Simulation summary

Sc3Cu2Li (P4/mmm) by PET-OMAD-S (machine-learned potential) → lowest optical-branch frequency at the BZ center (negative for an imaginary mode) 85.13 cm-1
neptunium (P4/nmm), (001) plane strained biaxially by +3.6%, remaining dimensions unchanged by SevenNet-l3i5 (machine-learned potential) → lowest optical-branch frequency at the BZ center (negative for an imaginary mode) 27.31 cm-1
CaLaCo4Ge4 (P4/mmm) by PET-OMat-S (machine-learned potential) → lowest optical-branch frequency at the BZ center (negative for an imaginary mode) 82.99 cm-1
MnPt6Ni (P4/mmm) by PET-OMat-S (machine-learned potential) → lowest optical-branch frequency at the BZ center (negative for an imaginary mode) 69.95 cm-1